| Formula | Space group | Method | Result |
|---|---|---|---|
| I-42m Ag2BaGeS4(100) on I222 Ag2BaSnS4(010) | - | r²SCAN+rVV10 with HSE06 band edges | valence-band edge of Ag2BaGeS4 above that of Ag2BaSnS4 -0.123 eV; conduction-band edge of Ag2BaGeS4 above that of Ag2BaSnS4 0.183 eV |
| tetragonal CdZnTe2(100) [zincblende (110)] covered by monoclinic La2SiO5(010) | - | r²SCAN+rVV10 | work of separation (WoS) 0.821 J m-2; d_min (film–substrate) 2.24 Å; interfacial dipole energy -1.88 eV |
| Fm-3m Cu(100) on I4/mmm SnF4(001) | - | r²SCAN+rVV10 | d_min (film–substrate) 2.16 Å; interfacial dipole energy -2.34 eV |
| hexagonal Ti6SnO | P63/m | DFT (r2SCAN) | volume per atom 16 Å³ per atom |